the CdCe2Pd2(100) surface (P4/mbm, no. 127) (11.5-Å-thick slab) was studied in DFT (PBEsol), where its density of electronic states g(E) within roughly 0.2 eV on either side of the Fermi level equals 3.038 states/eV per atom, its spin polarization P close to the Fermi level equals 61.40 % and its largest single-site spin moment (m_max) equals 0.967 μB. Within hybrid DFT (HSE06), the La2Sc3(11-20) surface (R-3m, no. 166) (3.4-Å-thick slab) (remark: doubtful: it includes the strain energy of another functional's geometry) is found to have a surface energy σ of 1.00 J m-2.